Computed values

Compound  Space group  Case  Functional  Remark  Result
rhombohedral LaAlO3  R-3c, no. 167  v(O) center  r²SCAN  -  trap level E_t − E_v (+/2+) 2.73 eV; trap level E_t − E_v (0/+) 3.17 eV
NiAl (111) on a Bi4Ge3O12 (110) substrate  -  -  r2SCAN+rVV10 with HSE06 band edges  this method failed a lab check: a barrier's change between two metals on one substrate  electron Schottky barrier 1.34 eV
Ag4TeO5  I4/m, no. 87  -  HSE06 with spin–orbit coupling  -  thermoelectric power of the undoped crystal at 600 K -579 μV K⁻¹; thermoelectric power of the undoped crystal at 900 K -404 μV K⁻¹
CrFe2Pd6 intermetallic  Fmmm, no. 69  -  r2SCAN with spin–orbit coupling  -  magnetic anisotropy constant K 0.11 MJ/m³; E_MCA 0.029 meV per magnetic atom; μ₀H_a 0.66 T; magnetic hardness parameter κ 0.91
amorphous Sc0.9Si0.1O1.55–GaN interface  -  -  r²SCAN  a learned potential made the glass  density of the dielectric 3.573 g/cc; ε_∞ of the gate dielectric 3.965
Ca6PdAg intermetallic  I4/mmm, no. 139  -  r²SCAN  -  net magnetization 0.00 μB/atom
barium aluminum silicide BaAl2Si2  Cmcm, no. 63  -  r2SCAN with spin–orbit coupling  The undoped crystal's own electrons and holes change the coefficient by 10 μV/K or more up to 10²¹ per cm³ at 300 K, up to 10²¹ at 600 K and up to 10²¹ at 900 K, and the second set's often at heavier doping and lower temperature too. Those values, of which some even have their sign reversed, hang on the overlap, and on giving electrons and holes the same relaxation time. r2SCAN can close a real gap  Seebeck tensor component S_cc at 300 K without doping 2 μV K⁻¹; Seebeck tensor component S_cc at 600 K without doping 7 μV K⁻¹; Seebeck tensor component S_cc at 900 K without doping 11 μV K⁻¹
VCr14Fe intermetallic  Cmmm, no. 65  -  r2SCAN with spin–orbit coupling  -  iron orbital moment m_orb for S ∥ c 0.044 Bohr magnetons; Fe orbital moment for magnetization along the b axis 0.042 Bohr magnetons
Sc5AuGa4  P4/mmm  -  r²SCAN  -  main component V_zz of the EFG tensor at Au -0.71 ×10²¹ V/m²; EFG asymmetry parameter η at the Au site 0.00; unsigned quadrupole coupling constant (QCC) of Au 9.43 MHz; highest pure quadrupole resonance frequency of gold 4.71 MHz
fluoborite (Mg3(BO3)F3)  -  v(F) center, in the growth that favours it most  r2SCAN with HSE06 band edges  -  midgap formation energy 0.72 eV
Cu2BeGeS4  I-42m, no. 121  -  GW (G₀W₀@r2SCAN)  -  calculated min. direct gap 1.70 eV; calculated band gap with SOC 1.64 eV; calculated min. direct gap (incl. SOC) 1.68 eV
Hf4CN  I41md, no. 109  -  r²SCAN  -  lowest plasmon energy 18.01 eV; width of the hyperbolic frequency range 0.00 eV
SrN  C2/m  at 300 K  r²SCAN  -  median phonon lifetime (heat-carrying modes, minimum-κ direction) 17 ps
Au2Zn2Bi  I4/mmm  197Au Mössbauer spectrum  r²SCAN  -  gold quadrupole splitting Δ -1.89 mm/s; main component V_zz of the EFG tensor at Au -17.8 ×10²¹ V/m²; EFG asymmetry parameter η at the Au site 0.00
FeNi5Al6 intermetallic  Cmmm, no. 65  -  r2SCAN with spin–orbit coupling  -  iron orbital moment m_orb for S ∥ c 0.027 Bohr magnetons; Fe orbital moment for magnetization along the b axis 0.027 Bohr magnetons
calcium phosphide Ca5P3  Pnma, no. 62  -  r2SCAN+rVV10  -  formation energy from the elements -1.27 eV per atom
IrP3O9  P-1  holes  HSE06 with spin–orbit coupling  The holes are so heavy that they may hop rather than move in bands, which the calculation assumes  maximum power factor divided by relaxation time at 300 K 6.3 ×10¹⁰ W/(m K² s); maximum power factor divided by relaxation time at 600 K 5.3 ×10¹⁰ W/(m K² s); maximum power factor divided by relaxation time at 900 K 4.3 ×10¹⁰ W/(m K² s)
Fe2TiSi  Fm-3m  -  HSE06 with spin–orbit coupling  -  thermoelectric power of the undoped crystal at 900 K 590 μV K⁻¹
calcium lanthanum nitride Ca5LaN4  C2/m, no. 12  -  r²SCAN  -  calculated min. direct gap 0.14 eV
Be5Te3Se2  I-4m2  interstitial Te  HSE  -  trap level E_t − E_v (2-/0) 2.31 eV; trap depth E_c − E_t (2-/0) 0.34 eV
Cr2RhPt intermetallic  Pmm2, no. 25  -  r²SCAN  -  main component V_zz of the EFG tensor at Pt 6.32 ×10²¹ V/m²; EFG asymmetry parameter η at the Pt site 0.85
kagome Fe3Sn2  -  -  r2SCAN with spin–orbit coupling  -  iron orbital moment m_orb for S ∥ c 0.064 Bohr magnetons; orbital moment per Fe atom (M ∥ a) 0.073 Bohr magnetons
Sr2In2O5  C2/m  Cl on O's site, site 2a at 0 0 0, in the growth that favours it most  r2SCAN with HSE06 band edges  further charges may be stable  defect formation energy of the +1 charge state for E_F at the valence band edge -0.44 eV
KIrTeO6  Imma, no. 74  -  r²SCAN  -  main component V_zz of the EFG tensor at Ir -30.5 ×10²¹ V/m²; EFG asymmetry parameter η at the Ir site 0.24
RbBi2 intermetallic  Fd-3m, no. 227  -  HSE06, corrected for spin-orbit coupling  -  formation energy from the elements -0.33 eV per atom
nickel palladium fluoride NiPd2F9  P321, no. 150  -  r2SCAN+U shifted to the HSE06 gap  -  α at 589 nm (direct transitions only) 20 per μm
ordered Mg0.2Cd0.8Te  I-4m2, no. 119  -  r2SCAN+rVV10 and r2SCAN  -  m_pol (holes) 0.70 mₑ
alpha-quartz GeO2  -  v(O)–v(O)  HSE  -  metastable trap level E_t − E_v (0/+) 2.15 eV; metastable trap depth E_c − E_t (0/+) 3.40 eV
strontium ruthenium oxide SrRuO3  C2/c, no. 15  -  r²SCAN  elastically unstable  66 component of the elastic stiffness tensor in Voigt notation -16.8 GPa; 35 component of the elastic stiffness tensor in Voigt notation 1.6 GPa
BaTi4O9  Pmmn  Nb on Ti's site, site 4e at 0.25 0.54 0.69  r2SCAN with HSE06 band edges  -  trap level E_t − E_v (-/+) 4.03 eV; trap depth E_c − E_t (-/+) 0.41 eV
europium iridium boride EuIr4B4  P42/n, no. 86  -  r²SCAN  -  main component V_zz of the EFG tensor at Ir -11.3 ×10²¹ V/m²; EFG asymmetry parameter η at the Ir site 0.82
CdGeN2  I-42d  Mn on Ge's site, in equilibrium with the phases into which the crystal would decompose  r2SCAN with HSE06 band edges  -  midgap formation energy 0.87 eV